Calculated properties

Calculations on a S–F defect pair (S_O–F_i) in baddeleyite-type hafnium oxide with r²SCAN (remark: S_O–F_i(+5) can rearrange into a lower defect; the host may rearrange around S_O–F_i(+5); S_O–F_i(+5) may not be converged; S_O–F_i can rearrange into a lower defect; the host may rearrange around S_O(+6); S_O(+6) may not be converged; F_i can rearrange into a lower defect) yield a pairing energy for (S_O-F_i) (q = +5) formed from S_O (q = +6) + F_i (q = -1) (positive if bound) of 2.86 eV.